Task: estimate the r²SCAN result for TiIr2Ga2 (Pmmn).
Answer: mean Bader charge (Ti) 1.57 e, mean Bader charge (Ir) -1.34 e and mean Bader charge (Ga) 0.56 e

Q: What does r²SCAN give for Fe₂Si (P4/mmm, #123)?
A: The volume is 10.7 Å³ per atom.

Task: estimate the r2SCAN+U result for wadsleyite-type Mn₂GeO₄.
Answer: electrons per atom (filled shells, Mn 3d) 5.2, band centre from the valence band top (filled shells, Mn 3d) -3.08 eV, electrons per atom (filled shells, Ge 4s) 0.6, band centre from the valence band top (filled shells, Ge 4s) -9.41 eV, electrons per atom (filled shells, Ge 4p) 1.0 and band centre from the valence band top (filled shells, Ge 4p) -6.35 eV

Q: What does r2SCAN+rVV10 shifted to the HSE06 gap give for CaYAuTe3 (Pnma)?
A: The refractive index at long wavelengths is 3.09, the electronic permittivity is 9.58, the refractive index at 589 nm is 3.70, the birefringence at long wavelengths is 0.075, the birefringence at 589 nm is 0.278 and the onset of direct absorption at 1 per μm is 1.33 eV.

Task: estimate the r2SCAN+rVV10 shifted to the HSE06 gap result for Pb₃TcO₆ (Cmc2₁, #36).
Answer: refractive index at 589 nm (along a) 2.62, refractive index at 589 nm (along b) 2.70 and refractive index at 589 nm (along c) 2.42

Q: What does r2SCAN+U give for Rb₂PuI₂Br₄ (C2/m, #12)?
A: The mean Bader basin volume (Rb) is 31.5 Å³, the mean Bader basin volume (Pu) is 19.7 Å³, the mean Bader basin volume (I) is 53.6 Å³ and the mean Bader basin volume (Br) is 42.8 Å³.

Task: estimate the r2SCAN+rVV10 result for Tl₂SrCl₄ (P4₁22, #91).
Answer: electrons per atom (filled shells, Tl 6s) 1.9, band centre from the valence band top (filled shells, Tl 6s) -3.05 eV, electrons per atom (filled shells, Tl 6p) 0.7, electrons per atom (filled shells, Cl 3p) 5.6 and band centre from the valence band top (filled shells, Cl 3p) -1.77 eV

Task: estimate the r²SCAN result for PbNbS₂ (P6₃/mmc, #194).
Answer: bulk modulus 76 GPa